Calculated properties

At the r2SCAN+rVV10 (on a learned potential's structures, which DFT didn't relax again where its forces were small, with any size correction from that potential's own relaxations) level, ordered AgI₀.₅Cl₀.₅ (R3̄m) (ion: Ag, by: vacancy, directions: 1) shows a migration barrier for Ag by vacancies of 0.19 eV.